DFT (PBE) gives MgPb4SnSe2S4 [#6] an average volume per atom of 26 A^3/atom.
r2SCAN meta-GGA gives the (110) surface of ScGa [Pm-3m] (4.7 Å film) a vacuum work function of 3.6 eV.
DFT (PBEsol) predicts that v_{Ir}[0] in IrAgSi2 [#31] (32 atoms per supercell, pure elements as reference) has a defect formation energy of 1.8 eV.
DFT (PBEsol) predicts that orthorhombic CaCl2 [#58] (remark: doubtful: the cell's symmetry or starting geometry may have kept it from a lower structure) has a ρ_calc of 2.216 g cm⁻³, an a-axis lattice constant of 6.296 Å, a cell length b of 6.390 Å and a c-axis length of 4.133 Å. As measured, it has a density of 2.15 g/cm³ (hydrophilite) and a = 6.24, c = 4.2 Å (on the paper's own axes).
DFT (PBEsol) predicts that MgZnO2 [#164] has an a-axis lattice constant of 3.001 Å and a c-axis length of 14.69 Å.
DFT-LDA gives MoSeTe [Pm] an electronic density of states near the Fermi level (within about 0.4 eV) of 0.355 states/eV per atom.
PET-OMat-S (machine-learned potential) gives a sheet of BiSbI6 an E_f of -0.6 eV per atom.
vdW-DF2 gives v_{Mo}[0] in a sheet of MoSe2 (biaxial strain ε∥ = -1%, cell size 36 atoms) a vacuum work function of 5.2 eV.
DFT-LDA predicts that Ga4Al4P3N5 [I-42m] has an average volume per atom of 14 A^3/atom.
PET-OMAD-S (machine-learned potential) predicts that v_{Te}[0] (next to 4 Mg) in MgCdZnTe3 [#156] (48 atoms per supercell, pure elements as reference) has a defect formation energy of 3.3 eV.
GLLB-SC predicts that Mg4Ge2SnSiN8 [#1] has a calculated VBM–CBM gap of 4.5 eV.
rSCAN gives Hg4TeSe3 [#215] (remark: doubtful: it includes the strain energy of another functional's geometry) a HgTe–HgSe mixing energy (F-43m endmembers as reference) of 8.082 meV atom⁻¹.